1. tetragonal Na2InGaSe4 (I-4), (100) facet, 6.7 Å thin film: PET-OMat-S (machine-learned potential) E_surf 0.4 J m⁻²
2. ZnAlPS (R3m): GGA-PBEsol directionally averaged hole effective mass (harmonic mean) 0.358 m₀, G_Hill 40.58 GPa, polycrystalline Young's modulus (Hill) 104.4 GPa, C11 143.3 GPa, C12 54.16 GPa
3. tetragonal TaWB (P4/mbm): HSE12s+SOC theoretical band gap 0.0 eV
4. tetragonal Rb3Cd2Cl7 (I4/mmm): SevenNet-l3i5 (machine-learned potential) wavenumber of the lowest-lying optical phonon at the Brillouin zone centre (negative if imaginary) 23.93 cm⁻¹